Computed values

According to r²SCAN, of the electrons alone, at long wavelengths, KBi(IO3)4 (Cc) has an optical index n of 2.049 and a linear birefringence of 0.074.

At the r2SCAN level, Li2BaW2O8 (P-3) shows an εs of 5.8.

According to Boltzmann equation in PET-OMat, on a structure that the potential relaxed and DFT didn't, cubic WFeGe (F-43m) (temperature: 300) has an average κL at room temperature (MLIP, BTE) of 28.58 W m-1 K-1, a phonon thermal conductivity in the direction of highest conductivity at room temperature from Boltzmann transport calculations with an ML potential of 28.58 W m-1 K-1, a lowest directional lattice thermal conductivity at room temperature from the Boltzmann transport equation with a machine-learning interatomic potential of 28.58 W m-1 K-1, a lattice thermal conductivity anisotropy ratio κ_max/κ_min at room temperature (BTE, machine-learned potential) of 1.00, a direction-averaged LTC in the isotopically pure limit at room temperature (MLP-based phonon BTE) of 29.86 W m-1 K-1 and a mode-averaged relative phonon linewidth ⟨Γ/ω⟩ (MLFF + BTE, 300 K) of 0.5 %.

At the r2SCAN level, monoclinic LiSr2MgRh (P21/m) shows a cell volume per atom of 30.6 Å^3/atom.

According to PBEsol, orthorhombic MgPtGe (Pnma) (wavelength: 633, thickness: 10) has a CIELAB yellow-blue coordinate b* of 20, a chroma C* of 20, a total solar absorptance of a smooth, flat surface of 30 %, a T_vis (daylight, 10 nm thick film) of 40 %, a hyperbolic bandwidth of 0.00 eV and a reflectance contrast between polarisations at 633 nm of 10 points.

According to r2SCAN, tetragonal TaGaAl2 (I4/mmm) has a ρ of 8.09 g/cm3, an energy above the convex hull of competing phases of -18 meV atom⁻¹, a cohesive energy Ec of 4.84 eV/atom and a N(EF) of 0.13 per eV per atom.

According to r²SCAN+D4, trigonal Al2Ti3S6Cl6 (P-31m) has a heat of formation of -1.66 eV/atom.

At the PBEsol level, cubic PtGaGe (F-43m) shows a net magnetization of 0.00 μB/atom.